Computed values

Compound, Case, Functional, Remark, Result
a 7-layer stack of BN in Ab Bc Ca Ab Bc Ca Ab stacking, "sites lettered from the bottom, anions in capitals", optB86b-vdW, not checked against measurements, "vertical distance between the adjacent surface atomic planes of layers 1 and 2, counted from the bottom 3.258 Å; vertical distance between the adjacent surface atomic planes of layers 2 and 3, counted from the bottom 3.249 Å; vertical distance between the adjacent surface atomic planes of layers 3 and 4, counted from the bottom 3.248 Å; vertical distance between the adjacent surface atomic planes of layers 4 and 5, counted from the bottom 3.248 Å; vertical distance between the adjacent surface atomic planes of layers 5 and 6, counted from the bottom 3.249 Å; vertical distance between the adjacent surface atomic planes of layers 6 and 7, counted from the bottom 3.258 Å"
multilayer WSe2 with 8 layers in the AbA-BcB-CaC-AbA-BcB-CaC-AbA-BcB configuration, "stacking listed bottom to top, anions in uppercase", r2SCAN+rVV10, -, "vertical distance between the adjacent surface atomic planes of layers 1 and 2, counted from the bottom 3.280 Å; vertical distance between the adjacent surface atomic planes of layers 2 and 3, counted from the bottom 3.271 Å; vertical distance between the adjacent surface atomic planes of layers 3 and 4, counted from the bottom 3.268 Å; vertical distance between the adjacent surface atomic planes of layers 4 and 5, counted from the bottom 3.268 Å; vertical distance between the adjacent surface atomic planes of layers 5 and 6, counted from the bottom 3.268 Å; vertical distance between the adjacent surface atomic planes of layers 6 and 7, counted from the bottom 3.271 Å"
4 ML WS2 film with layer sequence (AbA)(BcB)(CaC)(AcA), "stacking listed bottom to top, anions in uppercase", DFT-LDA, not checked against measurements, "vertical distance between the adjacent surface atomic planes of layers 1 and 2, counted from the bottom 2.936 Å; vertical distance between the adjacent surface atomic planes of layers 2 and 3, counted from the bottom 2.940 Å; vertical distance between the adjacent surface atomic planes of layers 3 and 4, counted from the bottom 2.942 Å"
5-layer stack of MoS2 in AbA BaB CbC BaB AbA stacking, "stacking listed bottom to top, anions in uppercase", r2SCAN+rVV10, -, "vertical distance between the adjacent surface atomic planes of layers 1 and 2, counted from the bottom 3.117 Å; vertical distance between the adjacent surface atomic planes of layers 2 and 3, counted from the bottom 3.091 Å; vertical distance between the adjacent surface atomic planes of layers 3 and 4, counted from the bottom 3.091 Å; vertical distance between the adjacent surface atomic planes of layers 4 and 5, counted from the bottom 3.117 Å"